Computed values

[DFT-r2SCAN] ScHf2NbMo2C6 (space group R-3m): calculated band gap E_g = 0.0 eV
[r2SCAN+rVV10] CaIn4N4Na (space group P2/m, monoclinic): transport spin polarization (negative if minority spins dominate) = 0.00 %, root-mean-square Fermi speed ⟨v_F²⟩^(1/2) = 1.17 10⁵ m/s, lowest plasma frequency ω_p along any direction = 0.64 eV, resistivity scaling figure of merit ρ_0 × λ = 85.1 10⁻¹⁶ Ω m², best-axis resistivity scaling figure of merit ρ_0 × λ = 51.7 10⁻¹⁶ Ω m², resistivity–mean free path product along the least favorable axis = 159.3 10⁻¹⁶ Ω m²
[linear response in r2SCAN] B5La3Rh9Si (space group P-62m, hexagonal), spin-orbit: if heavy: electron-phonon mass enhancement parameter λ at the r2SCAN level, after any spin-orbit coupling correction = 0.71
[DFT-r2SCAN] Ge3MoZr4 (space group P-31m, trigonal): calculated band gap E_g = 0.0 eV
[DFT-r2SCAN] GaGeO6Sb (space group P42nm, tetragonal): ρ_calc = 6.49 g/cm3, formation energy with respect to competing phases = -2 meV/atom, cohesive energy E_c = 4.73 eV per atom
[DFT-r2SCAN] Pb2ThS4 (space group I-42d): B_0 = 64 GPa
[r2SCAN, intrinsic part, bands filled at 300 K] PtRh (space group R-3m, rhombohedral): σ_SH (r2SCAN) = 1767 ħ/e S/cm, unconventional spin Hall conductivity (r²SCAN, spin polarisation along the spin flow) = 256 ħ/e S/cm
[phonons alone in r2SCAN, at 300 K] S4Sc3 (space group C2/m, monoclinic), spin-orbit: if heavy: ρ_ph(300 K) = 33.60 μΩ cm, r2SCAN electron mean free path at 300 K, including any spin-orbit correction = 8.0 nm
[DFT-r2SCAN] CaRhAl4As2 (space group R-3m): shear modulus = 53.7 GPa, Young modulus = 132 GPa
[r2SCAN+rVV10] Cl2MgS2Se4Sn3 (space group P-3m1, trigonal), temperature: 300: lattice thermal conductivity along the most conductive direction at 300 K (dispersion-corrected r2SCAN) = 9.7 W m⁻¹ K⁻¹, isotopically pure average lattice thermal conductivity at 300 K (r2SCAN, BTE) = 6.80 W m⁻¹ K⁻¹, 4-phonon to total scattering rate ratio for heat-carrying modes (phonon BTE, r2SCAN, 300 K) = 5.0 %, κ-weighted median phonon MFP (r2SCAN, BTE, 300 K) = 32.5 nm, r2SCAN-BTE κ_l ∥ a at 300 K = 9.66 W m⁻¹ K⁻¹, lattice thermal conductivity along the b axis at 300 K (BTE, r2SCAN) = 9.66 W m⁻¹ K⁻¹
[DFT-r2SCAN] AlSnSr (space group P-6m2, hexagonal): B_0 = 41 GPa
[DFT-r2SCAN] Cr2N (space group P21/c, monoclinic), (012)-oriented surface: electron work function = 4.5 eV [expt.: Cr2N (P-31m): work function 3.45 eV (film, 298 K, ion-plasma coating on steel, glow-discharge cleaned, contact potential difference)]
[DFT-r2SCAN] Br4MoTl (space group P21/c, monoclinic): heat of formation = -0.9 eV per atom
[DFT-r2SCAN] Hg3LaPd2 (space group P6/mmm, hexagonal): average volume per atom = 22 Å³/atom
[DFT-HSE06] BBeGaO4 (space group I212121, orthorhombic): calculated band gap E_g = 6.3 eV
[DFT-r2SCAN] Hf2ZrB4C (space group R-3m): B_0 = 245 GPa
[DFT-PBEsol] B6Be12Si (space group Pmm2, orthorhombic): heat of formation = 0.0 eV per atom
[r2SCAN+rVV10] HgW2Se4 (space group P-3m1): net magnetization = 0.0 μ_B/atom
[DFT-r2SCAN] SrCaHgSn (space group P4/nmm), (101) surface: ionization potential = 3.0 eV
[DFT-r2SCAN] YScTe2 (space group R-3m): width of the photon-energy range with indefinite permittivity = 0.00 eV, C* (CIE L*C*h) = 35, CIELAB L* = 51, CIELAB red–green component = 35, CIE 1976 colour parameter b* = 7, lowest of the three principal plasma energies = 4.96 eV
[DFT-r2SCAN] Cu3Mg2Zn (space group P63/mmc, hexagonal): plasma frequency anisotropy ω_p,mid/ω_p,max along the principal axes = 1, solar-weighted absorptance of a planar surface = 22 %, luminous transmittance in daylight (10 nm film) = 28 %, localized surface plasmon resonance quality factor −ε_1/ε_2 at 800 nm = 1.35, spectral reflectance at 800 nm = 80 %, difference in reflectivity between polarization directions at a wavelength of 800 nm = 10 points
[DFT-r2SCAN] CdHgMg2S4 (space group I-42m, tetragonal): average volume per atom = 24 Å³/atom
[DD-r2SCANH with spin-orbit coupling] GeO14Si3Y4 (space group Pm, monoclinic): DD-r²SCANH E_g(min. direct) − E_g(fundamental) = 0.07 eV
[DFT-HSE06] TlAlO3 (space group Pnma): calculated band gap E_g = 2.1 eV
[DFT-r2SCAN] Mo10PbRe2S10Se6Th (space group P-1, triclinic): heat of formation = -0.9 eV per atom
[DFT-r2SCAN] Mg5N8Ta2Zr (space group C2/m, monoclinic): average volume per atom = 11 Å³/atom
[r2SCAN+rVV10] Al2BiInSb2 (space group P3m1, trigonal): average volume per atom = 32 Å³/atom
[DFT-r2SCAN] half-Heusler CoMnSb: site magnetic moment (max.) = 3.68 μB, spontaneous magnetization = 0.73 T, absolute DOS spin polarization at E_F = 68 %, lowest energy among non-FM spin configurations, referenced to FM = 9.3 meV per magnetic atom [expt.: saturation moment per atom 1.33 μB (C1b)]
[Boltzmann equation in r2SCAN, with La's mass set to 300] Ge3Ir4LaP9 (space group R3, rhombohedral), temperature: 300, mass of: La, mass: 300.0: wave-like tunneling fraction of the lattice thermal conductivity at 300 K from the Boltzmann transport equation in r2SCAN with the mass of one element altered = 0.89 %, Γ_4ph/Γ_total of heat-carrying phonons at 300 K (r2SCAN, BTE, mass of one element changed) = 2.5 %, mean free path above which phonons carry half of the heat at 300 K (Boltzmann transport equation, r²SCAN, altered mass for one element) = 85.4 nm, κ_ph,a (300 K, r2SCAN BTE, modified mass for one atomic species) = 12.01 W m⁻¹ K⁻¹, κ_l,b (300 K, BTE, r2SCAN, mass substitution on one element) = 12.01 W m⁻¹ K⁻¹, κ_L along c at 300 K (r2SCAN BTE, mass of one atomic species changed) = 12.76 W m⁻¹ K⁻¹
[r2SCAN+rVV10] AuKNaSb (space group Pmmn, orthorhombic): B_0 = 25 GPa
[DFT-r2SCAN] Ruddlesden-Popper Al2La2O7Sr (space group I4/mmm, tetragonal): shear modulus = 97 GPa, Young modulus = 247 GPa [expt.: shear modulus 100 GPa]
[DFT-r2SCAN] CdDy2Ge2 (space group P4/mbm, tetragonal): electron-phonon resistivity at 300 K = 41 μΩ cm